Computed values

With HSE06 on r²SCAN geometries, we obtain for a Zn atom (bonded to 5 O at 1.92 to 2.27 Å) in amorphous oxide with a metal composition of In:Ga:Zn = 1:1:4 (no defects, quench #3) (remark: such values missed their lab check; a learned potential made the glass) a ⁶⁷Zn quadrupole coupling constant (C_Q) of -17.2 MHz. Calculations on a Zn atom (bonded to 4 O; 3.51 Å from the defect) at an O vacancy (charge +2; the missing O was bonded to 2 In and 2 Ga; nearest metals Ga at 2.3 Å, In at 2.3 Å, Ga at 2.6 Å, In at 2.6 Å and In at 3.4 Å) in amorphous oxide with a metal composition of In:Ga:Zn = 4:2:3 with LAK on r²SCAN geometries (remark: such values missed their lab check; a learned potential made the glass) yield a ⁶⁷Zn quadrupole coupling constant (C_Q) of -21.2 MHz. Calculations on a Zn atom (bonded to 4 O at 1.85 to 2.11 Å) in amorphous InGaZnO4 (defect-free, quenched sample 4) with LAK on r²SCAN geometries (remark: such values missed their lab check; a learned potential made the glass) yield a ⁶⁷Zn quadrupole coupling constant (C_Q) of -31.4 MHz. With r2SCAN meta-GGA, we obtain for a Zn atom (bonded to 4 O; 2.43 Å from the defect) at an O vacancy (charge 0; the missing O was bonded to 1 In, 1 Ga and 2 Zn; nearest metals Ga at 1.7 Å, In at 1.9 Å, Zn at 2.4 Å, Zn at 2.9 Å and Zn at 2.9 Å) in amorphous oxide with a metal composition of In:Ga:Zn = 3:1:2 (remark: such values missed their lab check; a learned potential made the glass; includes a lasting rearrangement of the glass) a ⁶⁷Zn quadrupole coupling constant (C_Q) of 38.0 MHz and an asymmetry ηQ of the quadrupole coupling tensor of 0.59. With LAK on r²SCAN geometries, we obtain for a Zn atom (bonded to 4 O at 1.92 to 2.07 Å) (the 3rd highest in coupling of 3 such) in amorphous In-Ga-Zn oxide (In:Ga:Zn = 2:1:3) (defect-free, quenched sample 2) (remark: such values missed their lab check; a learned potential made the glass) a ⁶⁷Zn quadrupole coupling constant (C_Q) of 16.2 MHz. Calculations on a Zn atom (bonded to 5 O; 2.83 Å from the defect) at interstitial H (charge -1; as H on metal; nearest metals Zn at 1.7 Å, In at 1.8 Å, Zn at 2.7 Å, Zn at 2.8 Å and Zn at 2.8 Å) in amorphous ternary oxide containing indium and zinc in a mole ratio of 1 to 1 with r2SCAN meta-GGA (remark: such values missed their lab check; a learned potential made the glass; usually not the lowest form at this charge) yield a ⁶⁷Zn quadrupole coupling constant (C_Q) of 10.4 MHz and an asymmetry ηQ of the quadrupole coupling tensor of 0.72. With HSE06 on r²SCAN geometries, we obtain for a Zn atom (bonded to 4 O at 1.87 to 2.11 Å) in amorphous In-Ga-Zn oxide (In:Ga:Zn = 5:1:6) (defect-free, quenched sample 3) (remark: such values missed their lab check; a learned potential made the glass) a ⁶⁷Zn quadrupole coupling constant (C_Q) of -21.5 MHz. Calculations on a Zn atom (bonded to 4 O; 3.28 Å from the defect) at an O vacancy (charge +2; the missing O was bonded to 2 In and 2 Zn; nearest metals In at 1.6 Å, Zn at 2.8 Å, In at 2.8 Å, Zn at 3.2 Å and Zn at 3.2 Å) in amorphous In-Zn oxide (In:Zn = 1:3) with r2SCAN meta-GGA (remark: such values missed their lab check; a learned potential made the glass; includes a lasting rearrangement of the glass) yield a ⁶⁷Zn quadrupole coupling constant (C_Q) of -24.4 MHz and an asymmetry ηQ of the quadrupole coupling tensor of 0.62. With LAK on r²SCAN geometries, we obtain for a Zn atom (bonded to 4 O; 2.88 Å from the defect) at interstitial H (charge -1; as H on metal; nearest metals Ga at 1.6 Å, Ga at 2.5 Å, Zn at 2.8 Å, Zn at 2.9 Å and Zn at 3.4 Å) in amorphous oxide with a metal composition of In:Ga:Zn = 1:3:2 (remark: such values missed their lab check; a learned potential made the glass; usually not the lowest form at this charge; includes a lasting rearrangement of the glass) a ⁶⁷Zn quadrupole coupling constant (C_Q) of 28.0 MHz. Calculations on a Zn atom (bonded to 4 O at 1.95 to 2.00 Å) (the lower in coupling of 2 such) in amorphous ternary oxide containing indium and zinc in a mole ratio of 1 to 2 (no defects, quench #1) with LAK on r²SCAN geometries (remark: such values missed their lab check; a learned potential made the glass) yield a ⁶⁷Zn quadrupole coupling constant (C_Q) of -13.5 MHz. With HSE06 on r²SCAN geometries, we obtain for a Zn atom (bonded to 4 O; to 5 O without the defect; 3.50 Å from the defect) at an O vacancy holding one H (charge -1; as H on metal; the missing O was bonded to 2 In and 1 Ga; nearest metals In at 1.9 Å, Ga at 2.1 Å, In at 2.3 Å, Zn at 2.7 Å and Zn at 3.2 Å) in amorphous In-Ga-Zn oxide (In:Ga:Zn = 2:1:1) (remark: such values missed their lab check; a learned potential made the glass; it may ionize in a larger cell; metals trap two of the electrons, and in HSE06 such forms are almost never as stable as charge +1) a ⁶⁷Zn quadrupole coupling constant (C_Q) of 38.0 MHz. With HSE06 on r²SCAN geometries, we obtain for a Zn atom (bonded to 4 O at 1.90 to 2.05 Å) in amorphous oxide with a metal composition of In:Ga:Zn = 1:1:2 (no defects, quench #3) (remark: such values missed their lab check; a learned potential made the glass) a ⁶⁷Zn quadrupole coupling constant (C_Q) of -19.5 MHz. Calculations on a Zn atom (bonded to 4 O; 3.84 Å from the defect) at an O vacancy (charge +2; the missing O was bonded to 1 Ga and 2 Zn; nearest metals Zn at 2.5 Å, Zn at 2.5 Å, Ga at 2.9 Å, Ga at 3.1 Å and Ga at 3.4 Å) in amorphous ternary oxide containing gallium and zinc in a mole ratio of 1 to 2 with r2SCAN meta-GGA (remark: such values missed their lab check; a learned potential made the glass; includes a lasting rearrangement of the glass) yield a ⁶⁷Zn quadrupole coupling constant (C_Q) of -25.5 MHz and an asymmetry ηQ of the quadrupole coupling tensor of 0.73. Calculations on a Zn atom (bonded to 5 O; to 6 O without the defect; 2.81 Å from the defect) at interstitial H (charge +1; as a hydroxyl; nearest metals In at 2.5 Å, In at 2.7 Å, In at 2.8 Å, Zn at 2.8 Å and In at 2.9 Å) in amorphous In-Ga-Zn oxide (In:Ga:Zn = 2:1:2) with HSE06 on r²SCAN geometries (remark: such values missed their lab check; a learned potential made the glass; includes a lasting rearrangement of the glass) yield a ⁶⁷Zn quadrupole coupling constant (C_Q) of -32.2 MHz. Calculations on a Zn atom (bonded to 5 O; 3.78 Å from the defect) at an O vacancy holding two H (charge +2; as one H on metal and a hydroxyl; the missing O was bonded to 1 In, 1 Ga and 2 Zn; nearest metals Ga at 1.9 Å, Zn at 2.0 Å, Zn at 2.2 Å, In at 3.1 Å and Ga at 3.5 Å) in amorphous oxide with a metal composition of In:Ga:Zn = 1:3:6 with LAK on r²SCAN geometries (remark: such values missed their lab check; a learned potential made the glass) yield a ⁶⁷Zn quadrupole coupling constant (C_Q) of 9.4 MHz. Calculations on a Zn atom (bonded to 4 O; 2.84 Å from the defect) at interstitial H (charge -1; as H on metal; nearest metals Zn at 1.6 Å, Zn at 1.7 Å, Zn at 2.7 Å, Zn at 2.8 Å and In at 2.8 Å) in amorphous ternary oxide containing indium and zinc in a mole ratio of 1 to 5 with LAK on r²SCAN geometries (remark: such values missed their lab check; a learned potential made the glass; usually not the lowest form at this charge) yield a ⁶⁷Zn quadrupole coupling constant (C_Q) of -11.0 MHz.